DFT results

formula & symmetry & case & theory & result \\
\hline
ScAuAg & #107 & -1% uniaxial strain along [110] & WC & average DOS within approximately ±0.2 eV of the Fermi level 0.375 states/eV per atom; mean magnitude of the group velocity on the Fermi surface 5.403 10⁵ m/s \\
MgW$_4$AlC$_2$ & #187 & - & r²SCAN & formation energy 0.09 eV atom⁻¹ \\